First-principles data

Calculations on Cl_O in Cl2 O2 W1 (space group Pmc2_1, No. 26) (site 2a at 0 0.49 0.48) with HSE06 (remark: further charges may be stable) yield a (0/+1) CTL above the VBM of 2.59 eV and a donor ionization energy (0/+1) of 0.61 eV.
With DD-RSH-CAM, we obtain for Mo_Zn in sphalerite ZnSe a (+1/+2) CTL above the VBM of 0.97 eV and a (+1/+2) CTL below the CBM of 2.09 eV.